Calculated properties

4H-silicon carbide (#186), (Sc<sub>Si</sub>–V<sub>C</sub>) defect complex, hk pair with h on the C sublattice and k on the Si sublattice, net magnetic moment 1 μB when the charge is 0 and 0 μB when it is -1; HSE06 (remark: the spin is unsure); transition level above valence band (0/-1): 2.03 eV; transition level below conduction band (0/-1): 1.11 eV
antiparallel CdCl<sub>2</sub>/HfSe<sub>2</sub> heterobilayer with AbC AcB stacking (CdCl<sub>2</sub> on top), site order bottom to top, uppercase = anion, coherently strained layers; HSE06 on r²SCAN+rVV10 geometries (remark: not checked against measurements); valence band maximum relative to the vacuum above (at Γ): -6.115 eV; share of the valence band maximum on layer 1 from the bottom: 100 %; share of the valence band maximum on layer 2 from the bottom: 0.00 %; conduction band minimum relative to the vacuum above (at M): -4.751 eV; share of the conduction band minimum on layer 1 from the bottom: 100 %; share of the conduction band minimum on layer 2 from the bottom: 0.00 %
amorphous In-Ga-Zn-O (In:Ga:Zn = 1:3:6), O atom (neighbours Zn at 1.92 Å (which has 3 O), Zn at 1.96 Å (4 O), Zn at 2.03 Å (3 O), In at 2.35 Å (5 O); 2.66 Å from the defect) at an O vacancy (charge 0; the missing O was bonded to 1 Ga and 3 Zn; nearest metals Zn at 1.4 Å, Ga at 1.6 Å, Zn at 2.4 Å, Zn at 2.6 Å and Zn at 3.3 Å), broadening = 1 eV, energy calibrated to expt. ZnO peak; r²SCAN with a full core hole (remark: not checked against measurements; a learned potential made the glass; includes a lasting rearrangement of the glass); peak cross-section of the O K-edge absorption (1st of 3 peaks): 0.98 Mb; peak cross-section of the O K-edge absorption (2nd of 3 peaks): 0.79 Mb; peak cross-section of the O K-edge absorption (3rd of 3 peaks): 0.48 Mb
the reaction Al(CH3)3* → Al(CH3)2* + CH3* on Al-terminated θ-CuAl2(001) precovered with 6.8 I per nm², 1.46 nm² cell; harmonic transition-state theory on r²SCAN+rVV10//rev-vdW-DF2 (remark: the same calculation in rev-vdW-DF2 missed its lab check on clean surfaces' barriers; the surface itself rearranges; the layer rearranges into a higher form than its reference, and a lower one may exist; any barrier to entering the layer is left out; only an estimate, as no saddle converged); log10 of the reaction probability per collision from the gas (300 °C, if the layer doesn't block it): -9.4
amorphous In-Ga oxide (In:Ga = 1:5), O atom (bonded to 3 Ga at 1.88 to 1.96 Å), defect-free, quenched sample 8; LAK on r²SCAN geometries (remark: such values missed their lab check; a learned potential made the glass); quadrupole coupling C_Q of ¹⁷O: 4.54 MHz
monoclinic zirconia, (C<sub>O</sub>–N<sub>O</sub>) defect complex, charge +2, at a 3-fold site of O, C1 symmetry, atom: the defect's C, with 1 N and 2 Zr as neighbours; r²SCAN; on-site force constant (stiffest axis, with all other atoms held): 74.5 eV/Å²; on-site force constant (middle axis, with all other atoms held): 10.9 eV/Å²; on-site force constant (softest axis, with all other atoms held): 5.67 eV/Å²
an extra Ni atom in amorphous Si2N2O, charge 0, mean over cells; PBEsol on r²SCAN geometries (remark: not checked against measurements; a learned potential made the glass); barrier to migrate 10 Å from its lowest site: 2.30 eV
tungsten diselenide, recoiling W atom, 2H, atom with 6 Se neighbours, 150-atom supercell, 0 K, lattice constants from r2SCAN+rVV10, PKA direction ≈3° from [-1010], 38° from the direction to a bonded neighbour, path passing 1.6 Å from the W atom 2.9 Å along it, one MD run with a 42.8 eV PKA; r²SCAN molecular dynamics; kinetic energy of the struck atom (at 98.83 fs): 2.30 eV; kinetic energy of the struck atom (at 140.91 fs): 2.20 eV; kinetic energy of the struck atom (at 210.98 fs): 0.48 eV; kinetic energy of the struck atom (at 316.95 fs): 0.42 eV; kinetic energy of the struck atom (at 474.49 fs): 0.97 eV; kinetic energy of the struck atom (at 705.81 fs): 0.64 eV
palladium silicide (#189), Fe<sub>2</sub>P prototype, [0001] tensile loading, all other stresses zero; RPBE (remark: past the first instability in r2SCAN); true tensile stress (at 27.5% tensile strain): 18.2 GPa; true tensile stress (at 30% tensile strain): 19.0 GPa; true tensile stress (at 32.5% tensile strain): 19.5 GPa; true tensile stress (at 35% tensile strain): 20.0 GPa; true tensile stress (at 37.5% tensile strain): 20.2 GPa; true tensile stress (at 40% tensile strain): 20.4 GPa
Ru_3 supported on CH<sub>3</sub>-passivated Si(111), every top-layer Si atom capped by a single CH<sub>3</sub>, most stable structure located, not reacted with the substrate; rev-vdW-DF2 (remark: the same calculation in r2SCAN+rVV10 missed its lab check; may include a change of the surface itself; an atom lies within the surface; the lowest form lies wholly beneath the top layer; the flat form isn't level); energy per atom relative to the bulk metal: 1.26 eV; binding energy per atom against free atoms (positive if bound): 5.90 eV
pristine (001) facet of monoclinic-phase HfO<sub>2</sub>, ordered monolayer of the phosphonic acid C6H2F5O3P (R-PO(OH)2 → RPO3H* + H*, R = pentafluorophenyl, H* on a surface anion), packing density 3.79 molecules/nm², 2 per supercell; rev-vdW-DF2 (remark: this kind of calculation missed its lab check; such changes were mostly too negative; the surface may rebuild to a lower form; protons moved, so the layer isn't quite the equation's product; includes a rearrangement of the surface); change in work function on coating (the step in the vacuum level, with no band bending): -0.54 eV
H abstraction from HCHO* forming HCO* and H* on Ir(111) functionalized with 3.1 acac per nm², 1.61 nm² cell, acac: acetylacetonate; RPBE//rev-vdW-DF2 (remark: the layer rearranges into a higher form than its reference, and a lower one may exist; the layer has a lower arrangement that the search missed; the search may have missed a lower arrangement of the layer; the saddle is mainly another motion than the bond's breaking; the reactant is unbound in this method, so this means little); activation barrier from the adsorbed reactant: 0.10 eV
bare Mo(110), band of the antisymmetric Mo-C stretch of C bonded to three Mo and O (mixed with the skeletal bend at C bonded to three Mo and O; one mode per cell) at the reacting site after the step CoCp(CO)2 → Co(C5H5)(CO)* + CO*, 1.1 nm² cell; rev-vdW-DF2 (remark: the product may have lower forms); mean length of the stretching bonds: 2.307 Å
interstitial O near the interface of ZrO2/SiO2 on Si(001), 0.2 Å into the amorphous SiO2 from interface 3, the second interface of SiO2 with ZrO2, bonded to 1 O + 2 Zr at charge 0, bonded to 2 Zr at charge -2; HSE06 (remark: one site in one model; shallow levels aren't counted; the defect moves or rebonds away from this site; its depth differs with its charge); stable charge across the gap of Si: -2 e
GeSe<sub>2</sub> (amorphous), reaction Ge-Se + HCl → Ge-Cl + H-Se of one molecule with one Ge-Se bond, pre-reaction complex at one 2.5 Å bond chosen for a low-energy transition state, attacked Ge bonded to 3 Se, leaving Se bonded to 2 Ge, Ge–Se–Ge angle 93°; r²SCAN+rVV10 (remark: a learned potential made the glass); Bader charge of the attacked Ge: 0.70 e; Bader charge of the leaving Se: -0.56 e; Bader charge of the molecule's Cl: -0.35 e; Bader charge of the transferred H: 0.32 e
Ru(0001)/w-AlN(0001)/Ru(0001) junction in short circuit, 8 cation planes thick, hcp Ru strained to fit the film, abrupt single-domain model, with 2/3 N added for each outermost cation at its top interface, at the top electrode; PBEsol on r²SCAN+rVV10 geometries (remark: the same calculation in r2SCAN+rVV10 missed its lab check; includes any change in the interface's bonding); change in the electron barrier on polarization switching (pointing away from the electrode minus toward it): -1.16 eV
Ge(100)-(2×1), with one SH and one H on each dimer, and every SH on the same side of the row, band of the skeletal bend at Hf bonded to three N and S (mixed with the skeletal bend at N bonded to two C and Hf; torsion of CH3 bonded to N; one mode per cell) at the reacting site after the step S-H* + Hf(NMe2)4 → S-Hf(NMe2)3* + HNMe2, 1.3 nm² cell; rev-vdW-DF2 (remark: the product may have lower forms); harmonic wavenumber: 312 cm-1
gas-phase dissociative electron attachment e⁻ + BMe2(dmae) → BMe(dmae)⁻ (rearranged) + CH3, dmae: 2-dimethylaminoethoxo; CCSD(T)//ωB97X-D3(BJ) (remark: not checked against measurements); thermochemical threshold energy at 0 K: 4.31 eV
AlMo<sub>3</sub> (#223), free-standing 0.42 nm diameter [111] nanowire, modeled as a periodic Al<sub>2</sub>Mo<sub>6</sub> cell of 8 atoms; PBEsol on rescaled r²SCAN geometries (remark: partly reconstructed from the ideal cut); largest atomic magnetic moment: 0.49 μB; lowest atomic magnetic moment (negative if opposed to the largest): -0.13 μB; net sum of the atomic magnetic moments (per 8-atom cell): 1.28 μB
β-Si<sub>3</sub>N<sub>4</sub>(0001) with 6.0 × 10¹⁴ Si-H and 6.0 × 10¹⁴ NH cm⁻², etch step (*N)2(*NH)SiH + HF(g) + HF(g) → (*N)(*NH)SiHF + *NH + HF(g) (HF breaking the Si-N back bond (to *N), with a second HF as the proton's relay), supercell cross-section 1.50 nm²; transition-state theory on HSE06-D3(BJ)//r²SCAN+rVV10 with a CCSD(T) cluster correction (remark: r2SCAN+rVV10 missed its lab check on barriers); log10 of the rate constant of crossing the barrier in s⁻¹ (from the adsorbed state, 25 °C): -3.8; log10 of the rate constant of crossing the barrier in s⁻¹ (from the adsorbed state, 250 °C): 3.0; log10 of the rate constant of crossing the barrier in s⁻¹ (from the adsorbed state, 600 °C): 6.6
bare Ni(111) slab, C atom (in C2H5S; bonded to 2 H, C and S) of reacted EtSH (split into C2H5S (on Ni) and H (on Ni)), θ = 1.20 nm⁻²; PBEsol ΔSCF on r²SCAN+rVV10 geometries (remark: not checked against measurements; other products may be lower); core-level C 1s binding-energy shift (relative to C bonded to 2 H, C and S in gaseous EtSH, after adding the adsorbate-free surface's work function): -1.38 eV
amorphous GaZnO_x (Ga/Zn = 1/5), Zn atom (bonded to 4 O; 3.71 Å from the defect) at an O vacancy holding one H (charge -1; as H on metal; the missing O was bonded to 2 Ga and 1 Zn; nearest metals Ga at 1.4 Å, Ga at 1.6 Å, Zn at 1.7 Å, Zn at 3.2 Å and Zn at 3.3 Å); LAK on r²SCAN geometries (remark: such values missed their lab check; a learned potential made the glass; it may ionize in a larger cell; metals trap two of the electrons, and in HSE06 such forms are almost never as stable as charge +1); quadrupole coupling C_Q of ⁶⁷Zn: -24.4 MHz
second transition state in the aqueous oxidation of the Si-H bond of Si(SiH3)3-H (a cluster model of silicon) by HO2⁻, 1 further explicit water, etchant at 1 mol/L, multistep oxidation; at this point: H-O forms, Si-H breaks and O-O breaks; B3LYP-D4/C-PCM; Si-H distance (bond to the leaving group): 1.601 Å; magnitude of the imaginary frequency: 691 cm-1
amorphous In-Ga-Zn-O (In:Ga:Zn = 5:1:6), O atom (bonded to 2 In and 2 Zn; 2.91 Å from the defect) at an O vacancy holding one H (charge -1; as H on metal; the missing O was bonded to 1 In, 1 Ga and 2 Zn; nearest metals Ga at 1.5 Å, Zn at 1.9 Å, In at 2.0 Å, Zn at 2.7 Å and Zn at 2.8 Å); HSE06 on r²SCAN geometries (remark: such values missed their lab check; a learned potential made the glass; it may ionize in a larger cell; metals trap two of the electrons, and in HSE06 such forms are almost never as stable as charge +1); quadrupole coupling C_Q of ¹⁷O: 1.28 MHz